{"formula": "NbV2", "sg": "Fd-3m, no. 227", "xc": "r2SCAN", "calculated VBM–CBM gap [eV]": 0.00}